| crystal | space group | case | functional | vacuum work function [eV] |
|---|---|---|---|---|
| (010)-oriented high-pressure orthorhombic iron tetraphosphide surface | - | t_film = 10.1 Å | DFT (PBEsol) | 4.52 |
| (10-10)-oriented Sc6Te2Zn surface | P-62m | t_film = 20.0 Å | r2SCAN+SOC | 3.46 |
| LaAu2GaSi | P4/nmm | (100) surface, 6.5 Å film | r2SCAN+D3(BJ) | 3.86 |
| (110)-oriented Si4Y3Zn2 surface | C2/m | t_film = 11.3 Å | r2SCAN+D3(BJ) | 3.56 |